Simulation summary

With r²SCAN, we obtain for Nb6GaBi (Pm-3) a mass per unit volume of 9.508 g/cm3, an average nearest-neighbor distance ⟨dNN⟩ of 2.645 Å, a lattice constant a of 5.266 Å and a mean bond length between the Bi site and its 12 nearest neighbours of 2.964 Å.